Relaxed structures from a DFT study of the aqueous equilibrium [Fe(H2O)6]³⁺ + C4H13N3 ⇌ [Fe(C4H14N3)(OH)(H2O)3]³⁺ + 2 H2O; ligand, in any protonation state: diethylenetriamine

They can include metastable forms and fragments. Learned potentials proposed many of the starting structures.

A dissolved species (4 C, 1 Fe, 21 H, 3 N and 4 O atoms, charge +3, sextet), relaxed in B3LYP-D4 in a continuum of water:
33
pbc="F F F"
Fe 1.147 -0.268 -0.428
N -0.767 0.001 2.792
C -1.827 0.567 1.909
C -1.285 1.479 0.819
N -0.758 0.825 -0.409
C -1.764 0.041 -1.187
C -1.482 -1.448 -1.075
N -0.072 -1.678 -1.458
H -0.288 0.743 3.319
H -1.171 -0.645 3.48
H -2.405 -0.272 1.504
H -2.496 1.155 2.55
H -2.114 2.138 0.516
H -0.489 2.122 1.222
H -0.457 1.599 -1.006
H -1.685 0.352 -2.239
H -2.783 0.273 -0.844
H -1.611 -1.797 -0.041
H -2.168 -2.018 -1.72
H 0.227 -2.627 -1.215
H 0.045 -1.585 -2.472
O 2.1 1.458 0.335
O 1.12 -1.13 1.21
O 1.462 0.769 -2.306
O 2.93 -1.257 -1.001
H 1.955 2.317 -0.097
H 1.983 1.61 1.288
H 1.942 -1.371 1.667
H -0.03 -0.52 2.241
H 2.22 1.377 -2.353
H 1.507 0.234 -3.117
H 3.465 -1.651 -0.292
H 3.548 -0.795 -1.593

A dissolved species (4 C, 1 Fe, 19 H, 3 N and 3 O atoms, charge +3, sextet), relaxed in B3LYP-D4 in a continuum of water:
30
pbc="F F F"
Fe 0.355 -0.503 0.714
N -1.743 -0.622 0.468
C -2.28 0.748 0.287
C -1.448 1.43 -0.783
N -0.003 1.277 -0.464
C 0.893 1.208 -1.645
C 0.819 -0.19 -2.243
N 1.065 -1.19 -1.17
H -2.182 -1.095 1.265
H -1.937 -1.201 -0.358
H -2.197 1.272 1.25
H -3.341 0.72 -0.003
H -1.705 2.496 -0.868
H -1.637 0.955 -1.755
H 0.291 2.049 0.144
H 1.913 1.427 -1.301
H 0.608 1.966 -2.391
H -0.178 -0.387 -2.658
H 1.553 -0.301 -3.054
H 2.071 -1.369 -1.066
H 0.642 -2.092 -1.411
O -0.004 0.194 2.644
O 0.528 -2.459 1.376
O 2.273 0.163 1.214
H 2.998 0.142 0.565
H 0.24 -2.639 2.289
H -0.861 0.093 3.094
H 0.683 0.11 3.327
H 0.217 -3.204 0.833
H 2.368 1.001 1.7

A dissolved species (4 C, 1 Fe, 21 H, 3 N and 4 O atoms, charge +3, sextet), relaxed in B3LYP-D4 in a continuum of water:
33
pbc="F F F"
Fe 0.869 0.271 0.616
N -2.635 1.547 0.786
C -2.885 0.301 0.008
C -1.869 0.056 -1.097
N -0.637 -0.661 -0.682
C 0.089 -1.177 -1.872
C 1.381 -1.842 -1.443
N 2.177 -0.868 -0.663
H -2.635 2.375 0.178
H -3.366 1.689 1.494
H -2.915 -0.535 0.721
H -3.879 0.4 -0.445
H -2.372 -0.561 -1.859
H -1.579 0.999 -1.583
H -0.921 -1.471 -0.119
H -0.549 -1.886 -2.424
H 0.297 -0.322 -2.535
H 1.936 -2.199 -2.323
H 1.171 -2.706 -0.796
H 2.644 -0.208 -1.293
H 2.923 -1.339 -0.144
O -0.18 1.178 1.853
O 2.698 0.964 1.501
O 0.821 -1.482 1.821
O 0.855 1.912 -0.686
H -1.702 1.503 1.283
H -0.173 0.961 2.799
H 2.563 1.435 2.34
H 3.425 0.339 1.661
H 0.476 -1.36 2.721
H 1.615 -2.037 1.906
H 0.907 2.789 -0.27
H 1.45 1.935 -1.454

A dissolved species (4 C, 1 Fe, 21 H, 3 N and 4 O atoms, charge +3, sextet), relaxed in B3LYP-D4 in a continuum of water:
33
pbc="F F F"
Fe 0.455 -0.521 -0.903
N -1.035 2.796 -0.45
C -0.68 2.638 0.989
C -0.751 1.208 1.498
N 0.405 0.353 1.114
C 0.603 -0.79 2.048
C -0.279 -1.956 1.637
N 0.055 -2.313 0.24
H -1.001 3.785 -0.726
H -1.988 2.46 -0.641
H 0.325 3.06 1.126
H -1.389 3.246 1.565
H -0.773 1.275 2.597
H -1.685 0.723 1.182
H 1.25 0.932 1.147
H 1.661 -1.083 1.992
H 0.388 -0.478 3.081
H -1.341 -1.674 1.674
H -0.128 -2.808 2.317
H 0.895 -2.899 0.216
H -0.69 -2.873 -0.185
O 0.707 1.142 -1.715
O 2.512 -0.873 -0.664
O 0.568 -1.756 -2.635
O -1.623 -0.448 -1.211
H 0.745 1.186 -2.685
H -0.369 2.256 -1.068
H 3.091 -0.359 -1.251
H 2.857 -1.782 -0.662
H 1.414 -1.738 -3.114
H -0.125 -1.611 -3.303
H -2.15 -1.259 -1.301
H -1.924 0.157 -1.91

A dissolved species (4 C, 1 Fe, 23 H, 3 N and 5 O atoms, charge +3, sextet), relaxed in B3LYP-D4 in a continuum of water:
36
pbc="F F F"
Fe -1.808 -0.065 0.414
N -1.106 -1.926 -0.499
C 0.205 -2.577 -0.261
C 1.379 -1.782 -0.814
N 1.829 -0.708 0.126
C 2.588 0.409 -0.511
C 2.804 1.571 0.44
N 1.553 2.352 0.676
H -1.839 -2.574 -0.196
H -1.243 -1.821 -1.509
H 0.211 -3.561 -0.753
H 0.323 -2.749 0.819
H 2.237 -2.443 -0.991
H 1.113 -1.304 -1.766
H 2.414 -1.134 0.858
H 3.561 0.017 -0.835
H 2.026 0.726 -1.4
H 3.172 1.232 1.419
H 3.546 2.254 0.007
H 0.781 1.744 1.061
H 1.207 2.777 -0.195
O -2.887 -0.882 1.691
O -0.812 0.943 -1.282
O -3.468 -0.222 -0.981
O -2.587 1.96 0.596
O -0.256 0.407 1.432
H -2.252 2.42 1.384
H -3.264 -0.14 -1.927
H -1.322 1.667 -1.68
H -0.271 0.144 2.366
H -2.526 -0.976 2.587
H 0.993 -0.315 0.645
H 1.721 3.116 1.343
H -0.438 0.441 -2.024
H -4.032 -1.008 -0.893
H -3.555 2.009 0.655

A dissolved species (4 C, 1 Fe, 21 H, 3 N and 4 O atoms, charge +3, sextet), relaxed in B3LYP-D4 in a continuum of water:
33
pbc="F F F"
Fe 1.026 0.051 -1.78
N 0.248 1.632 2.141
C -1.125 1.217 2.566
C -1.478 -0.176 2.08
N -1.747 -0.193 0.608
C -1.663 -1.508 -0.104
C -0.334 -2.237 0.052
N 0.882 -1.421 -0.203
H 0.36 1.615 1.096
H 0.967 1.014 2.541
H -1.152 1.233 3.662
H -1.829 1.971 2.187
H -2.382 -0.528 2.591
H -0.666 -0.879 2.302
H -2.687 0.192 0.445
H -1.863 -1.277 -1.159
H -2.467 -2.154 0.272
H -0.35 -3.059 -0.677
H -0.255 -2.69 1.051
H 1.143 -0.917 0.652
H 1.658 -2.071 -0.365
O 0.125 -0.848 -3.091
O 1.723 1.58 -3.124
O 3.071 -0.332 -1.696
O 0.158 1.303 -0.656
H 0.454 2.587 2.463
H -1.096 0.469 0.105
H -0.822 -0.69 -3.234
H 1.983 2.429 -2.728
H 1.096 1.798 -3.835
H 3.639 0.257 -2.222
H 3.534 -0.483 -0.853
H -0.152 2.116 -1.087

A dissolved species (4 C, 1 Fe, 23 H, 3 N and 5 O atoms, charge +3, sextet), relaxed in B3LYP-D4 in a continuum of water:
36
pbc="F F F"
Fe -1.835 -0.109 0.397
N -1.105 -1.943 -0.547
C 0.211 -2.585 -0.311
C 1.383 -1.753 -0.809
N 1.806 -0.717 0.185
C 2.585 0.422 -0.384
C 2.745 1.56 0.607
N 1.473 2.317 0.809
H -1.834 -2.606 -0.268
H -1.232 -1.815 -1.556
H 0.24 -3.549 -0.841
H 0.312 -2.799 0.764
H 2.251 -2.395 -1.002
H 1.124 -1.235 -1.743
H 2.369 -1.174 0.915
H 3.576 0.046 -0.671
H 2.065 0.76 -1.29
H 3.074 1.199 1.591
H 3.495 2.264 0.225
H 0.699 1.69 1.159
H 1.15 2.749 -0.067
O -2.966 -0.97 1.598
O -0.746 0.917 -1.236
O -3.434 -0.19 -1.07
O -2.623 1.895 0.694
O -0.32 0.33 1.483
H -3.18 2.24 -0.024
H -3.186 -0.128 -2.008
H -0.524 0.456 -2.061
H -0.364 0.049 2.41
H -2.664 -1.054 2.516
H 0.955 -0.348 0.699
H 1.605 3.072 1.493
H -1.115 1.773 -1.505
H -4.047 -0.94 -1.002
H -1.943 2.571 0.85

A dissolved species (4 C, 1 Fe, 23 H, 3 N and 5 O atoms, charge +3, sextet), relaxed in B3LYP-D4 in a continuum of water:
36
pbc="F F F"
Fe -0.151 0.611 1.406
N 1.793 -0.263 0.983
C 2.319 -0.437 -0.392
C 1.746 -1.636 -1.13
N 0.305 -1.513 -1.523
C 0.028 -0.512 -2.598
C -1.452 -0.261 -2.818
N -2.088 0.466 -1.682
H 2.418 0.377 1.482
H 1.861 -1.153 1.488
H 3.406 -0.605 -0.346
H 2.16 0.497 -0.946
H 1.822 -2.542 -0.512
H 2.321 -1.798 -2.051
H -0.012 -2.436 -1.849
H 0.468 -0.898 -3.527
H 0.539 0.422 -2.335
H -1.561 0.363 -3.714
H -2.009 -1.196 -2.976
H -3.022 0.807 -1.936
H -2.169 -0.137 -0.837
O 0.933 2.106 2.55
O -1.862 1.394 2.514
O -0.259 1.775 -0.055
O 0.116 -0.476 3.298
O -1.192 -0.789 0.635
H -1.503 1.264 -1.351
H 0.704 3.029 2.353
H 0.907 2.026 3.518
H -1.905 2.364 2.552
H -2.715 1.108 2.146
H 0.228 2.613 -0.049
H 0.147 -1.444 3.224
H -0.593 -0.286 3.935
H -1.454 -1.529 1.203
H -0.276 -1.311 -0.66

A dissolved species (4 C, 1 Fe, 21 H, 3 N and 4 O atoms, charge +3, sextet), relaxed in B3LYP-D4 in a continuum of water:
33
pbc="F F F"
Fe -0.126 -0.125 -1.08
N 2.711 -0.362 1.299
C 1.859 0.715 1.887
C 0.411 0.279 2.08
N -0.496 0.615 0.95
C -1.907 0.245 1.256
C -2.173 -1.181 0.808
N -1.871 -1.273 -0.639
H 3.633 0 1.026
H 2.87 -1.117 1.978
H 1.93 1.593 1.232
H 2.298 0.974 2.858
H 0.023 0.786 2.977
H 0.353 -0.803 2.271
H -0.458 1.631 0.823
H -2.562 0.939 0.709
H -2.109 0.364 2.331
H -1.518 -1.887 1.337
H -3.217 -1.462 1.014
H -2.658 -0.921 -1.194
H -1.724 -2.244 -0.928
O 1.359 1.35 -1.396
O -0.257 -0.749 -3.106
O -1.381 1.502 -1.729
O 1.155 -1.408 -0.691
H -1.103 1.995 -2.519
H 2.254 -0.796 0.454
H 1.21 2.147 -1.932
H 0.52 -1.207 -3.47
H -2.341 1.378 -1.818
H 2.247 1.024 -1.616
H 1.594 -1.905 -1.4
H -0.527 -0.094 -3.772

A dissolved species (4 C, 1 Fe, 21 H, 3 N and 4 O atoms, charge +3, sextet), relaxed in B3LYP-D4 in a continuum of water:
33
pbc="F F F"
Fe 0.962 -0.515 -0.13
N 1.794 0.547 1.551
C 0.697 1.042 2.412
C -0.422 1.549 1.524
N -0.862 0.476 0.593
C -1.897 0.997 -0.335
C -2.678 -0.056 -1.107
N -2.009 -0.502 -2.362
H 2.453 -0.021 2.09
H 2.336 1.334 1.179
H 0.347 0.206 3.034
H 1.044 1.845 3.08
H -1.274 1.894 2.131
H -0.074 2.396 0.914
H -1.292 -0.267 1.156
H -2.63 1.558 0.265
H -1.422 1.716 -1.019
H -2.864 -0.95 -0.495
H -3.647 0.37 -1.395
H -1.09 -0.981 -2.152
H -2.604 -1.165 -2.874
O 2.996 -1.103 -0.475
O 0.613 -2.074 1.273
O 1.197 1.107 -1.436
O 0.316 -1.579 -1.509
H -1.824 0.289 -2.992
H 3.085 -1.809 -1.137
H 3.554 -1.37 0.275
H 1.263 -2.261 1.971
H 0.372 -2.934 0.889
H 1.644 1.915 -1.133
H 1.572 0.896 -2.309
H 0.345 -2.548 -1.478

A dissolved species (4 C, 1 Fe, 19 H, 3 N and 3 O atoms, charge +3, doublet), relaxed in B3LYP-D4 in a continuum of water:
30
pbc="F F F"
Fe 0.235 0.477 -0.691
N -0.572 1.473 0.801
C -1.3 0.585 1.75
C -1.81 -0.602 0.957
N -0.729 -1.084 0.045
C 0.256 -2.048 0.623
C 1.378 -1.276 1.292
N 1.755 -0.161 0.38
H -1.213 2.162 0.391
H 0.145 2.018 1.292
H -0.605 0.283 2.541
H -2.129 1.131 2.22
H -2.653 -0.3 0.319
H -2.143 -1.42 1.612
H -1.183 -1.549 -0.749
H 0.648 -2.642 -0.214
H -0.249 -2.726 1.326
H 1.067 -0.846 2.25
H 2.245 -1.924 1.477
H 2.171 0.614 0.908
H 2.477 -0.467 -0.282
O -1.279 0.951 -1.882
O 1.25 2.083 -1.238
O 1.026 -0.488 -2.243
H -1.097 1.607 -2.576
H -2.165 1.15 -1.533
H 1.965 1.924 -1.879
H 0.731 2.83 -1.584
H 0.619 -0.303 -3.107
H 1.159 -1.451 -2.205

A dissolved species (4 C, 1 Fe, 21 H, 3 N and 4 O atoms, charge +3, doublet), relaxed in B3LYP-D4 in a continuum of water:
33
pbc="F F F"
Fe 0.153 0.243 1.078
N 0.551 2.119 0.624
C -0.285 2.534 -0.533
C -0.421 1.338 -1.456
N -0.904 0.193 -0.633
C -1.182 -1.051 -1.407
C -0.051 -1.626 -2.242
N 1.004 -2.303 -1.44
H 0.394 2.739 1.425
H 1.544 2.201 0.387
H 0.17 3.388 -1.054
H -1.268 2.84 -0.15
H 0.554 1.074 -1.886
H -1.126 1.54 -2.276
H -1.826 0.47 -0.277
H -1.997 -0.814 -2.109
H -1.56 -1.802 -0.702
H -0.485 -2.374 -2.918
H 0.444 -0.865 -2.859
H 0.621 -3.091 -0.902
H 1.74 -2.679 -2.049
O -1.504 0.86 2
O 1.089 0.498 2.835
O 1.644 -0.394 0.274
O -0.354 -1.663 1.526
H -2.211 0.215 2.177
H -1.365 1.356 2.825
H 1.204 -0.335 3.325
H 1.98 0.885 2.774
H 1.441 -1.616 -0.758
H 2.45 0.124 0.425
H -0.873 -1.773 2.341
H 0.428 -2.23 1.635

A dissolved species (4 C, 1 Fe, 19 H, 3 N and 3 O atoms, charge +3, doublet), relaxed in B3LYP-D4 in a continuum of water:
30
pbc="F F F"
Fe 0.634 -0.56 0.264
N -1.172 -1.328 0.174
C -2.231 -0.281 0.155
C -1.706 0.908 0.937
N -0.286 1.166 0.548
C -0.066 2.042 -0.642
C -0.124 1.196 -1.899
N 0.657 -0.045 -1.636
H -1.277 -1.932 0.997
H -1.259 -1.947 -0.64
H -3.155 -0.67 0.605
H -2.444 -0.026 -0.888
H -2.312 1.809 0.768
H -1.703 0.685 2.013
H 0.173 1.616 1.347
H -0.811 2.851 -0.658
H 0.932 2.488 -0.528
H -1.15 0.91 -2.154
H 0.3 1.735 -2.757
H 1.641 0.09 -1.895
H 0.319 -0.814 -2.226
O 2.417 0.258 0.554
O 0.665 -1.094 2.186
O 1.534 -2.293 -0.067
H 2.739 1.002 0.016
H 3.152 -0.376 0.624
H 0.056 -0.674 2.818
H 1.543 -1.084 2.605
H 1.148 -3.084 0.349
H 1.785 -2.548 -0.971

A dissolved species (4 C, 1 Fe, 19 H, 3 N and 3 O atoms, charge +3, doublet), relaxed in B3LYP-D4 in a continuum of water:
30
pbc="F F F"
Fe 0.482 -0.654 0.094
N 1.457 1.011 0.493
C 0.547 2.149 0.805
C -0.737 1.565 1.365
N -1.134 0.444 0.464
C -1.793 0.917 -0.797
C -1.381 0.013 -1.94
N 0.074 -0.239 -1.784
H 2.094 1.258 -0.272
H 2.049 0.792 1.301
H 0.362 2.698 -0.128
H 1.023 2.835 1.519
H -0.581 1.153 2.371
H -1.54 2.315 1.418
H -1.785 -0.173 0.963
H -2.882 0.936 -0.659
H -1.453 1.941 -0.993
H -1.906 -0.95 -1.905
H -1.59 0.48 -2.913
H 0.377 -1.008 -2.393
H 0.61 0.584 -2.082
O 2.163 -1.543 -0.428
O 0.867 -1.169 1.997
O -0.531 -2.353 -0.043
H 2.811 -1.746 0.269
H 2.071 -2.347 -0.968
H 1.169 -2.088 2.109
H 0.179 -1.032 2.672
H -0.075 -3.127 0.332
H -0.95 -2.661 -0.865

A dissolved species (4 C, 1 Fe, 23 H, 3 N and 5 O atoms, charge +3, doublet), relaxed in B3LYP-D4 in a continuum of water:
36
pbc="F F F"
Fe -1.652 -0.7 -0.508
N 2.355 -1.481 -0.159
C 3.088 -0.372 0.521
C 2.397 0.97 0.355
N 1.194 1.092 1.231
C 0.346 2.3 1.002
C -0.543 2.224 -0.226
N -1.674 1.267 -0.109
H 2.777 -2.391 0.065
H 1.334 -1.5 0.129
H 4.093 -0.318 0.084
H 3.186 -0.641 1.583
H 2.09 1.131 -0.687
H 3.093 1.772 0.632
H 1.506 1.098 2.209
H 1.014 3.167 0.91
H -0.264 2.431 1.906
H 0.028 2.001 -1.136
H -0.966 3.231 -0.36
H -2.103 1.377 0.817
H -2.399 1.557 -0.772
O -0.214 -1.061 0.664
O -1.792 -2.693 -0.847
O -0.369 -0.507 -2.019
O -3 -0.991 0.922
O -2.964 -0.416 -1.769
H 2.384 -1.375 -1.181
H 0.581 0.218 1.12
H -0.478 -1.614 1.415
H -0.994 -3.162 -0.548
H -1.887 -2.906 -1.791
H -0.821 -0.127 -2.792
H 0.433 0.024 -1.888
H -2.682 -0.817 1.825
H -3.311 -1.913 0.928
H -3.783 -0.876 -1.526

A dissolved species with 12 outer waters (4 C, 1 Fe, 47 H, 3 N and 17 O atoms, charge +3, sextet), relaxed in B3LYP-D4 in a continuum of water:
72
pbc="F F F"
Fe 0.863 0.009 1.368
N 2.808 -0.968 1.122
C 3.496 -1.201 -0.165
C 2.889 -2.321 -0.996
N 1.576 -2.002 -1.635
C 1.655 -0.981 -2.715
C 0.309 -0.621 -3.315
N -0.575 0.11 -2.365
H 3.398 -0.362 1.698
H 2.738 -1.85 1.637
H 4.54 -1.495 0.027
H 3.528 -0.254 -0.721
H 2.728 -3.214 -0.375
H 3.585 -2.587 -1.803
H 1.206 -2.889 -2.048
H 2.294 -1.395 -3.506
H 2.142 -0.085 -2.314
H 0.498 0.04 -4.171
H -0.228 -1.507 -3.679
H -0.025 0.632 -1.634
H -1.199 0.78 -2.867
O 1.964 1.518 2.348
O -0.957 0.814 2.251
O 0.801 1.109 -0.19
O 0.968 -1.01 3.29
O -0.035 -1.48 0.525
H -1.201 -0.522 -1.844
H 2.034 2.368 1.844
H 2.006 1.719 3.321
H -1.675 0.129 2.302
H -1.302 1.529 1.653
H 1.353 1.915 -0.173
H 0.365 -1.799 3.263
H 0.607 -0.452 4.015
H -0.082 -2.284 1.069
H 0.894 -1.745 -0.87
O 0.711 -4.442 -2.778
H 0.47 -4.336 -3.712
H -0.087 -4.808 -2.363
O 2.031 2.114 4.965
H 2.695 1.601 5.451
H 1.169 1.682 5.17
O 2.018 3.577 0.621
H 1.23 4.179 0.664
H 2.792 4.145 0.494
O -0.353 0.819 4.943
H -0.759 1.026 4.072
H -1.082 0.624 5.551
O -0.333 4.959 0.768
H -0.483 5.606 0.062
H -0.899 4.184 0.538
O -2.473 -1.274 -0.405
H -1.534 -1.389 -0.059
H -2.723 -2.12 -0.804
O -0.839 -2.982 2.942
H -1.04 -3.636 3.629
H -1.655 -2.441 2.832
O -1.526 2.553 0.287
H -0.732 2.089 -0.068
H -2.297 2.161 -0.2
O -2.496 1.786 -3.583
H -2.914 1.402 -4.394
H -2.323 2.718 -3.787
O -3.53 1.259 -1.036
H -3.214 0.345 -0.861
H -3.279 1.44 -1.968
O -2.826 -1.147 2.325
H -3.699 -0.996 2.718
H -2.966 -1.237 1.353
O -3.657 0.677 -5.796
H -3.025 0.191 -6.35
H -4.336 0.022 -5.569

A dissolved species with 12 outer waters (4 C, 1 Fe, 45 H, 3 N and 16 O atoms, charge +3, sextet), relaxed in B3LYP-D4 in a continuum of water:
69
pbc="F F F"
Fe 0.344 -0.301 0.517
N -1.435 2.769 1.262
C -0.681 2.823 2.546
C -0.333 1.461 3.122
N 0.775 0.758 2.428
C 1.447 -0.244 3.294
C 0.686 -1.558 3.256
N 0.597 -2.005 1.85
H -1.677 3.714 0.943
H -2.315 2.248 1.362
H 0.223 3.42 2.367
H -1.309 3.356 3.271
H -0.029 1.64 4.166
H -1.218 0.811 3.149
H 1.473 1.456 2.153
H 2.464 -0.391 2.906
H 1.526 0.132 4.326
H -0.336 -1.425 3.639
H 1.188 -2.307 3.887
H 1.454 -2.494 1.569
H -0.164 -2.676 1.727
O 0.193 1.379 -0.352
O 2.395 -0.355 0.177
O 0.116 -1.652 -1.088
O -1.669 -0.467 0.854
H 0.145 1.377 -1.335
H -0.865 2.298 0.5
H 2.581 -0.034 -0.753
H 2.793 -1.263 0.236
H 0.927 -1.867 -1.625
H -0.598 -1.375 -1.727
H -2.076 -1.389 0.925
H -2.239 0.041 0.217
O 0.205 1.149 -3.11
H -0.012 1.862 -3.729
H -0.527 0.493 -3.175
O 3.151 -2.928 0.153
H 4.082 -3.17 0.273
H 2.995 -2.946 -0.817
O 2.795 0.417 -2.362
H 1.912 0.701 -2.69
H 3.323 1.248 -2.259
O -0.692 -4.214 -0.254
H -0.945 -4.753 -1.018
H -0.365 -3.368 -0.631
O -2.278 3.196 -1.902
H -1.311 3.121 -1.923
H -2.454 3.991 -1.374
O 2.363 -2.293 -2.423
H 2.303 -2.733 -3.284
H 2.725 -1.394 -2.593
O 2.23 3.068 0.25
H 1.839 3.948 0.352
H 1.47 2.471 0.023
O 4.005 2.796 -1.811
H 3.413 2.963 -1.034
H 4.899 2.735 -1.442
O -2.774 -2.844 0.951
H -2.097 -3.437 0.548
H -3.46 -2.738 0.251
O -3.174 0.812 -0.97
H -2.898 1.722 -1.253
H -4.132 0.846 -0.833
O -1.768 -0.72 -2.728
H -2.27 -1.273 -3.344
H -2.425 -0.237 -2.168
O -4.557 -2.402 -1.126
H -5.504 -2.495 -0.936
H -4.45 -1.472 -1.385
